DFT results

With ωB97M-V//ωB97X-D3(BJ), we obtain for the gas-phase dissociative electron attachment e⁻ + MoCl3(OtBu) → MoCl3⁻ + OtBu (remark: not checked against measurements) a reaction threshold energy from thermochemistry at 0 K of 0.90 eV. With r2SCAN-D4//ωB97X-D3(BJ), we obtain for the gas-phase dissociative ionization e⁻ + BF2I → BF2 + I⁺ + 2 e⁻ (remark: not checked against measurements) a reaction threshold energy from thermochemistry at 0 K of 13.82 eV. Calculations on the reaction PO2(OH)(g) + e⁻ → PO2⁺(g) + OH(g) + 2e⁻ with ωB97M-V//ωB97X-D3(BJ) (remark: not checked against measurements) yield a reaction threshold energy from thermochemistry at 0 K of 15.34 eV. With PBE0-D3(BJ)//ωB97X-D3(BJ), we obtain for the gas-phase dissociative electron attachment e⁻ + InMe2(OSiH3) → InMe(OSiH3)⁻ + CH3 (remark: not checked against measurements) a reaction threshold energy from thermochemistry at 0 K of 0.60 eV. With B2GP-PLYP-D3(BJ)//ωB97X-D3(BJ), we obtain for the gas-phase dissociative electron attachment e⁻ + In(OiPr)2 → In(OiPr) + OiPr⁻ (remark: not checked against measurements) a reaction threshold energy from thermochemistry at 0 K of -0.53 eV. Calculations on the gas-phase dissociative ionization e⁻ + BMeEt → BEt⁺ (rearranged) + CH3 + 2 e⁻ with CCSD(T)//ωB97X-D3(BJ) (remark: not checked against measurements) yield a reaction threshold energy from thermochemistry at 0 K of 11.74 eV. Calculations on the gas-phase ion-pair formation e⁻ + ZnMe(NCO) → ZnMe⁺ + NCO⁻ + e⁻ with r2SCAN-D4//ωB97X-D3(BJ) (remark: not checked against measurements) yield a reaction threshold energy from thermochemistry at 0 K of 8.56 eV. Calculations on the gas-phase dissociative ionization e⁻ + ZnEtF → ZnEt + F⁺ + 2 e⁻ with CCSD(T)//ωB97X-D3(BJ) (remark: not checked against measurements) yield a reaction threshold energy from thermochemistry at 0 K of 22.90 eV.